## RhBi4 in P4/nbm
r2SCAN+rVV10 results
mean Bader effective charge QB of Rh: -0.63 e
mean Bader effective charge QB of Bi: 0.16 e

## Co3OF5 in P-1
r2SCAN+U results
mean Bader effective charge QB of Co: 1.63 e
mean Bader effective charge QB of O: -1.04 e
mean Bader effective charge QB of F: -0.77 e

## SrPtAu2In in Imm2
r2SCAN meta-GGA results
mean Bader effective charge QB of Sr: 1.46 e
mean Bader effective charge QB of Pt: -0.95 e
mean Bader effective charge QB of Au: -0.62 e
mean Bader effective charge QB of In: 0.72 e

## Rb2Cu3CrF12 in C2/m
r2SCAN+U results
mean Bader effective charge QB of Rb: 0.94 e
mean Bader effective charge QB of Cu: 1.45 e
mean Bader effective charge QB of Cr: 2.33 e
mean Bader effective charge QB of F: -0.71 e

## AgAu(CN)4 in P2/c
r2SCAN meta-GGA results
mean Bader effective charge QB of Ag: 0.77 e
mean Bader effective charge QB of Au: 0.85 e
mean Bader effective charge QB of C: 0.93 e
mean Bader effective charge QB of N: -1.34 e

## Ba4GeAs4 in P42/nmc
r2SCAN+rVV10 results
mean Bader effective charge QB of Ba: 1.33 e
mean Bader effective charge QB of Ge: 0.27 e
mean Bader effective charge QB of As: -1.39 e

## Bi2Sn2Te2S3 in P-3m1
r2SCAN+rVV10 results
mean Bader effective charge QB of Bi: 0.92 e
mean Bader effective charge QB of Sn: 1.07 e
mean Bader effective charge QB of Te: -0.44 e
mean Bader effective charge QB of S: -1.04 e

## HfZr2Ir3 in Immm
r2SCAN meta-GGA results
mean Bader effective charge QB of Hf: 1.78 e
mean Bader effective charge QB of Zr: 1.74 e
mean Bader effective charge QB of Ir: -1.76 e

## La4Pd12Ag in Im-3m
r2SCAN meta-GGA results
mean Bader effective charge QB of La: 1.56 e
mean Bader effective charge QB of Pd: -0.50 e
mean Bader effective charge QB of Ag: -0.22 e

## Sr2PdSi in R3m
r2SCAN+rVV10 results
mean Bader effective charge QB of Sr: 0.99 e
mean Bader effective charge QB of Pd: -1.24 e
mean Bader effective charge QB of Si: -0.73 e

## orthorhombic NiGe in Pnma
r2SCAN meta-GGA results
mean Bader effective charge QB of Ni: -0.16 e
mean Bader effective charge QB of Ge: 0.16 e

## CdZnTeSe in Cc
r2SCAN+rVV10 results
mean Bader effective charge QB of Cd: 0.70 e
mean Bader effective charge QB of Zn: 0.72 e
mean Bader effective charge QB of Te: -0.61 e
mean Bader effective charge QB of Se: -0.81 e